Within HSE06, a neutral N interstitial in Nb2Ru [I4/mmm] (27-atom cell, Ru-rich) (remark: doubtful: it includes the strain energy of another functional's geometry) is found to have a ΔEf of -1.05 eV. A neutral O-site vacancy (VO) (next to 2 Hf and 1 Nb) in TiHf₂NbO₈ [Cmmm] (24-atom supercell, referenced to the pure elements) was studied in r2SCAN+D3(BJ) (remark: doubtful: it includes the strain energy of another functional's geometry), where its ΔEf equals 7.21 eV. Within r2SCAN, a neutral O-site vacancy (VO) (site 3 of 5) in Lu₂AlNbO₇ [Cm] (33-atom supercell, referenced to the pure elements) is found to have a ΔEf of 6.39 eV. Neutral antisite Hf on the Ru sublattice (HfRu) in HfRuFeGa [F-43m] (32-atom supercell, referenced to the pure elements) was studied in PET-OMat-S (machine-learned potential), where its ΔEf equals 1.07 eV. Within HSE06, a neutral Sr-site vacancy (VSr) in Sr₂Au₃Ga₆ [P31m] (33-atom supercell, referenced to the pure elements) (remark: doubtful: it includes the strain energy of another functional's geometry) is found to have a ΔEf of 3.13 eV. Within r2SCAN, a neutral Ir-site vacancy (VIr) in IrCo₅Al₂ [Amm2] (32-atom supercell, referenced to the pure elements) (remark: doubtful: the cells may differ in a second way, such as a distortion that only some of them made, so their differences needn't come from the stated change) is found to have a ΔEf of 1.69 eV. Neutral antisite Al on the La sublattice (AlLa) (site 1 of 4) in La₉AlSn₂ [P4/mmm] (24-atom supercell, referenced to the pure elements) was studied in r2SCAN, where its ΔEf equals -0.43 eV. Within HSE06, neutral antisite Ni on the Mg sublattice (NiMg) in Mg₄RhNi [I422] (24-atom supercell, referenced to the pure elements) (remark: doubtful: it includes the strain energy of another functional's geometry) is found to have a ΔEf of 1.42 eV. Within PBEsol, a neutral Zr-on-Al antisite in Zr5AlSn2 [C2/c] (32-atom cell, from the pure elements) is found to have a ΔEf of 2.33 eV. A neutral O-site vacancy (VO) (site 6 of 6) in Lu₄Zr₃O₁₂ [P-1] (38-atom supercell, referenced to the pure elements) was studied in r2SCAN+D3(BJ)-ATM (remark: doubtful: it includes the strain energy of another functional's geometry), where its ΔEf equals 6.96 eV. Within r2SCAN, neutral antisite Ni on the Sc sublattice (NiSc) in ScPtPdNi [Pmmm] (32-atom supercell, referenced to the pure elements) is found to have a ΔEf of 3.41 eV. A neutral Mg-site vacancy (VMg) (site 4 of 5) in Mg₁₅Bi [P-6m2] (bismuth-rich, 32 atoms/cell) was studied in HSE06 (remark: doubtful: it includes the strain energy of another functional's geometry), where its ΔEf equals 0.52 eV.